First-principles data

## Sr5Ca3Si4 (Pm)
DFT-r2SCAN results
highest polar longitudinal frequency: 271 cm-1

## tristrontium aluminate (Sr3Al2O6) (No. 139)
DFT-r2SCAN results
highest polar longitudinal frequency: 767 cm-1

## Tl3TaS4 (No. 217)
r²SCAN and r²SCAN+rVV10 results
highest polar longitudinal frequency: 419 cm-1

## Ti3O3N2 (No. 8)
DFT-r2SCAN results
highest polar longitudinal frequency: 896 cm-1

## 3R-ZIS
r²SCAN and r²SCAN+rVV10 results
highest polar longitudinal frequency: 384 cm-1

## tungsten(VI) oxide (WO3) (No. 14)
DFT-r2SCAN results
highest polar longitudinal frequency: 1018 cm-1

## high-temperature clinoenstatite (magnesium metasilicate)
DFT-r2SCAN results
highest polar longitudinal frequency: 1147 cm-1

## Tl4PbI6 (No. 55)
r²SCAN and r²SCAN+rVV10 results
highest polar longitudinal frequency: 113 cm-1

## erbium oxysulfide (Er2O2S) (No. 164)
DFT-r2SCAN results
highest polar longitudinal frequency: 567 cm-1

## TeSe (No. 1)
r²SCAN and r²SCAN+rVV10 results
highest polar longitudinal frequency: 204 cm-1

## gillespite-type CaCrSi4O10
r²SCAN+U and HSE06 results
highest polar longitudinal frequency: 1288 cm-1

## AgInF4 (No. 14)
DFT-r2SCAN results
highest polar longitudinal frequency: 555 cm-1

## Pr4Si3S12 (No. 161)
DFT-r2SCAN results
highest polar longitudinal frequency: 568 cm-1

## CdI2-type vanadium diiodide (No. 164)
r²SCAN+U+rVV10 and HSE06 results
highest polar longitudinal frequency: 222 cm-1

## Zn2MnF6 (No. 146)
r²SCAN+U and HSE06 results
highest polar longitudinal frequency: 502 cm-1

## Ba2VS4 (No. 11)
r²SCAN+U+rVV10 and HSE06 results
highest polar longitudinal frequency: 489 cm-1

## Na3Y(CO3)3 (No. 40)
DFT-r2SCAN results
highest polar longitudinal frequency: 1614 cm-1

## Li6CoCl8 (No. 225)
r²SCAN+U and HSE06 results
highest polar longitudinal frequency: 375 cm-1

## Mg4Te3S (No. 31)
r²SCAN and r²SCAN+rVV10 results
highest polar longitudinal frequency: 357 cm-1

## Ba4Ga6O12S (No. 217)
DFT-r2SCAN results
highest polar longitudinal frequency: 773 cm-1

## Ag2CuTaTe4 (No. 111)
r²SCAN and r²SCAN+rVV10 results
highest polar longitudinal frequency: 212 cm-1

## Mn(H2PO4)2·2H2O (No. 14)
r²SCAN+U+rVV10 and HSE06 results
highest polar longitudinal frequency: 3410 cm-1

## GdVO3 (No. 2)
r²SCAN+U and HSE06 results
highest polar longitudinal frequency: 691 cm-1

## SrCuSeF (P4/nmm)
DFT-r2SCAN results
highest polar longitudinal frequency: 381 cm-1